Computed values

Al2GaLi3O6 in C2/m, no. 12 by r2SCAN+D3(BJ)-ATM => electron effective mass 0.54 m_e
Cl3Cs2F3Pt in Fmm2, no. 42 by DFT (LDA) (remark: doubtful) => electron effective mass 0.80 m_e
C6Si5Sn in Cm, no. 8 by mBJ => electron effective mass 0.32 m_e
S5SeW3 in Cm, no. 8, isolated sheet, 1-layer-thick film by GLLB-SC => electron effective mass 0.31 m_e